DFT results

At the r²SCAN on r²SCAN+rVV10 geometries level, a C atom (bonded to 3 H and S) of intact adsorbed MeSH on (111)-oriented CoSi₂ with a bare surface ending in the atomic planes Si, Co, Si (adsorbed at an areal density of 0.91/nm²) shows an atoms-in-molecules (AIM) charge on C in the ground state of -0.14 e, a Bader charge of C with the core hole (hole charge included) of -1.14 e and a number of electrons gained by the adsorbate on core-hole formation from Bader analysis, which overestimates the charge transfer of 0.57. According to transition-state theory on rev-vdW-DF2//r²SCAN+rVV10, the etch step (*Si)Ge(OH)3 + HCl(g) → *SiH + GeCl(OH)3(g) (HCl breaking the last Ge-Si back bond) on H-terminated Si(111) (one H per surface Si atom) (1.15 nm² supercell) (remark: r2SCAN+rVV10 missed its lab check on barriers) has a log₁₀ of the barrier-crossing rate (s⁻¹ per free site) from the gas phase at 25 °C and 1 Torr of -18.0, a log₁₀ of the barrier-crossing rate (s⁻¹ per free site) from the gas phase at 250 °C and 1 Torr of -9.7, a log₁₀ of the barrier-crossing rate (s⁻¹ per free site) from the gas phase at 600 °C and 1 Torr of -5.1, a log10 of the elementary-step rate constant in s⁻¹ from the adsorbed state at T = 25 °C of -14.5, a log10 of the elementary-step rate constant in s⁻¹ from the adsorbed state at T = 250 °C of -3.2 and a log10 of the elementary-step rate constant in s⁻¹ from the adsorbed state at T = 600 °C of 2.8. According to PBE0-D3(BJ), the gas-phase reaction [MgF2]2 → 2 MgF2 (remark: not checked against measurements) has a dissociation enthalpy (T = 298 K) of 247.3 kJ mol⁻¹ and a reaction entropy at 298 K and 1 bar of 140 J/(mol K). At the r2SCAN level, Zn diffusion along the Σ5(310)[001] STGB in fcc Cu (remark: this method missed its lab check) shows an excess energy of Zn on a substitutional site over the most favorable Zn configuration there of 0.00 eV, a relative energy of the substitutional Zn–vacancy pair on Cu sites, referenced to the most stable Zn state there of 0.62 eV and an excess energy of interstitial or interstitialcy Zn over the most favorable Zn state there of 0.30 eV. At the LDA level, polar orthorhombic HfO₂ (space group 29) with a cation-site Ti fraction of 18.8% (σ = 0, Hf₂₆Ti₆O₆₄ SQS (one configuration), monodomain, direction 1 = longest axis, direction 3 = +P defined from the fluorite structure) (remark: not checked against measurements; functionals disagree widely) shows an effective piezoelectric coefficient d33,f of a clamped film along c of -4.20 pm/V. According to ωB97M-V//ωB97X-D3(BJ), the gas-phase abstraction WCl5 + H → WCl4 + HCl (remark: this method missed its lab check on transition metals' reaction enthalpies; strong spin-orbit coupling is left out) has a ΔrH(298 K) of -185.1 kJ mol⁻¹, a Gibbs free energy change for the reaction at 100 °C and 1 bar of -201.9 kJ mol⁻¹, a Gibbs free energy change for the reaction at 200 °C and 1 bar of -205.6 kJ mol⁻¹, a Gibbs free energy change for the reaction at 300 °C and 1 bar of -209.0 kJ mol⁻¹ and a Gibbs free energy change for the reaction at 400 °C and 1 bar of -212.0 kJ mol⁻¹. According to r²SCAN+rVV10, RuCp2 adsorbed on fluorinated β-Ga2O3(010), with 2.9 terminal F and 8.7 bridging F per nm² (coverage 0.73 × 10¹⁴ cm⁻², molecular state) (remark: not checked against measurements; the surface is metastable, as it has a lower form; a bond of the surface opens) has an adsorption energy, negative when adsorption is favourable of -1.59 eV. According to HSE06, Ir on Si's site in alpha-quartz SiO2 (P3221) (charge -3, spin 1, about C1 symmetry, nucleus: Si with 4 O at 1.56 to 1.65 Å, 3.36 Å from the atom with the most spin) (remark: the ground state is unsure; the isotropic part lacks core polarization) has a ²⁹Si isotropic hyperfine coupling constant of -5.05 MHz and an axial spin-dipolar term b of the ²⁹Si A-tensor (A∥ = a_iso + 2b) of -0.98 MHz. At the r²SCAN on r²SCAN+rVV10 geometries level, intact adsorbed ZrCl4 on amorphous HfO2 with 6.7 OH per nm² (coverage 0.84 per nm²) (remark: one small patch, and a learned potential made the glass; a bond of the surface opens) shows an adsorbate-induced VL shift vs. the surface before adsorption of 1.23 eV. According to LAK on r²SCAN geometries, an O atom (bonded to 1 In and 2 Ga at 1.86 to 2.21 Å) in amorphous InGaZnO₄ (quenched structure 8, no defects) (remark: such values missed their lab check; a learned potential made the glass) has a ¹⁷O QCC (C_Q) of -3.45 MHz. According to scalar-relativistic PBE0, an isolated system of one neutral niobium atom and one neutral molybdenum atom (lowest-energy state found, separate α and β spatial orbitals) (remark: unlike r2SCAN's) has a net number of unpaired spins at a separation of 0.4 Å of 3. At the ωB97M-V//ωB97X-D3(BJ) level, the gas-phase DEA reaction CF₃CH=CF₂ + e⁻ → CF₃CHCF + F⁻ (parent molecule: 1,1,3,3,3-pentafluoropropene) (remark: not checked against measurements) shows a minimum energy thermochemically required for the reaction at 0 K of 2.21 eV. According to r²SCAN+rVV10, a single Ag atom on free-standing graphene with a divacancy co-doped by N and O alternating over its 4 rim sites (adatom at its binding site) (remark: this method missed its lab check) has a vertical distance from the sheet midplane of 1.40 Å. According to rev-vdW-DF2, the reaction Ti(NH2)CpCl3* → Ti(NH2)CpCl2* + Cl* on N/Ti-terminated TiN(100) has a Ti-Cl bond length in the transition state (breaking bond) of 3.61 Å, a rigid-slab imaginary frequency at the first-order saddle point, given as a positive number of 68 cm-1, a net Bader charge on the adsorbate in the activated complex of -1.29 e and a ZPE difference between transition state and initial state of -0.03 eV. At the HSE06 on r²SCAN geometries level, a Zn atom (bonded to 4 O; 2.56 Å from the defect) at interstitial H (charge +1; as a hydroxyl; nearest metals Zn at 2.5 Å, Zn at 2.5 Å, Zn at 2.6 Å, Zn at 2.6 Å and Zn at 2.6 Å) in amorphous indium zinc oxide with an atomic In:Zn ratio of 1:3 (remark: such values missed their lab check; a learned potential made the glass; includes a lasting rearrangement of the glass; the sign means little, as η is near 1) shows a ⁶⁷Zn quadrupolar coupling constant C_Q of -11.2 MHz. According to B2GP-PLYP-D3(BJ)//ωB97X-D3(BJ), the gas-phase dissociative ionization e⁻ + Ir(C4H6) → Ir + 1,3-C4H6⁺ + 2 e⁻ (ligand: butadiene) (remark: not checked against measurements; includes a large, rough spin-orbit shift) has a minimum energy thermochemically required for the reaction at 0 K of 11.17 eV.